Computed values

InAlP (12.5% In)/Al₀.₀₆₂₅Ga₀.₉₃₇₅P₀.₉₃₇₅Sb₀.₀₆₂₅ heterojunction grown on In₀.₁₂₅Al₀.₈₇₅P(001)
functional: HSE06 + spin-orbit coupling
conduction band offset of Al₀.₀₆₂₅Ga₀.₉₃₇₅P₀.₉₃₇₅Sb₀.₀₆₂₅ with respect to In₀.₁₂₅Al₀.₈₇₅P: 0.374 eV
valence band offset of In₀.₁₂₅Al₀.₈₇₅P with respect to Al₀.₀₆₂₅Ga₀.₉₃₇₅P₀.₉₃₇₅Sb₀.₀₆₂₅: -0.686 eV
calculated band gap Eg of In₀.₁₂₅Al₀.₈₇₅P: 2.202 eV
calculated band gap Eg of Al₀.₀₆₂₅Ga₀.₉₃₇₅P₀.₉₃₇₅Sb₀.₀₆₂₅: 1.890 eV

Pmmn TaNi3(010) on F-43m ZnTe(110)
functional: r2SCAN+rVV10
minimum atom–atom distance between film and substrate: 2.38 Å
interfacial dipole shift: 0.64 eV

monoclinic tantalum ditelluride (201̄)/hcp osmium(0001) stack
functional: r2SCAN+rVV10
work of separation: 1.63 J m-2
minimum atom–atom distance between film and substrate: 2.64 Å
CPD: -0.51 eV

amorphous Dy₀.₆Zr₀.₄O₁.₇/gallium nitride
functional: DFT (r2SCAN)
remark: a learned potential made the glass
insulator mass density ρ: 6.943 g/cm³
optical dielectric constant of the insulator: 4.029

NiAs-type rhodium monotelluride (101̄0) on orthorhombic Sr₃GeO(100)
functional: r2SCAN+rVV10 with HSE06 band edges
remark: this method failed a lab check: a barrier's change between two metals on one substrate
n-type SBH: 0.85 eV
p-type SBH: -0.19 eV

Cmcm Pd3S(001) on Pm-3m RuAl(110)
functional: r2SCAN+rVV10
work of separation: 3.45 J m-2
minimum atom–atom distance between film and substrate: 2.26 Å
CPD: 0.38 eV

Pm-3m SrTiO3(100) on I41/a SrZnF4(001)
functional: r2SCAN+rVV10 with HSE06 band edges
valence band offset of SrTiO₃ with respect to SrZnF₄: 2.59 eV
conduction band offset of SrTiO₃ with respect to SrZnF₄: -1.73 eV

3C-SiC(110) contacted by HfIr₃
functional: r2SCAN with HSE06 band edges
remark: this method failed its lab check
n-type SBH: 0.78 eV
p-type SBH: 1.44 eV

K₀.₅Na₀.₅NbO₃/lanthanum scandate heterojunction grown on K₀.₅Na₀.₅NbO₃(001)
functional: a dielectric-dependent hybrid + spin-orbit coupling
remark: this method failed a lab check: barrier for electrons
conduction band offset of LaScO₃ with respect to K₀.₅Na₀.₅NbO₃: 3.186 eV

hexagonal tungsten mononitride (101̄0)/monoclinic Sb₂AsS₂(201̄) stack
functional: r2SCAN+rVV10
minimum atom–atom distance between film and substrate: 2.99 Å
interfacial dipole shift: 0.73 eV

rhombohedral aluminum fluoride (011̄2)/δ-NbN(100) stack
functional: r2SCAN+rVV10
remark: this method missed its lab check
out-of-plane static dielectric constant of the film material (bulk value): 4.84
bulk high-frequency dielectric constant of the film material along the film normal: 1.98

wurtz-stannite Cu₂HgSiSe₄(110)/hexagonal zinc oxide (101̄0) stack
functional: r2SCAN+rVV10
work of separation: 0.56 J m-2
minimum atom–atom distance between film and substrate: 2.01 Å
interfacial dipole shift: 0.12 eV